Calculated properties

In2AlN2As (Imm2) was studied in DFT-PBEsol, where its E_form equals -0.3 eV atom⁻¹.

FeGa2Te4 (No. 111) (+1% biaxial strain in the (001) plane) was studied in DFT-PBE, where its lattice constant a equals 6.034 Å, its unit-cell edge length c equals 6.034 Å, its theoretical density equals 5.333 g/cm^3, its mean NN distance equals 2.626 Å, its shortest Te–neighbor distance in the first coordination shell equals 2.599 Å and its maximum distance from Te to its first-shell neighbors equals 2.694 Å.

Within DFT-PBEsol, Sr6CN2Te (No. 123) (at 4 GPa) is found to have a volumetric strain of -6.935 %.

Within PBE+D3(BJ), ordered In0.5Ga0.5S (No. 160) (remark: doubtful) is found to have a static dielectric constant ε_0 of 10.

Within DFT-r2SCAN, Ca3Ga8 (Immm) is found to have an E_form of -0.5 eV atom⁻¹.

ordered Ba0.5Sr0.5HfO3 (No. 123) (+1% uniaxial strain along [001]) was studied in PBE0@PBE, where its calculated E_g equals 6.1 eV.

ordered PtGe0.5Si0.5 (No. 6) (at 6 GPa) was studied in PET-MAD-S 1.6 (machine-learned potential), where its atomic volume equals 15 Å3/atom.

wurtzite ZnS (P63mc) (-0.5% uniaxial strain along [0001]) was studied in DFT-PBE, where its elastic strain energy equals 0.221 meV/atom and its σ (uniaxial, tension positive) equals -0.584 GPa.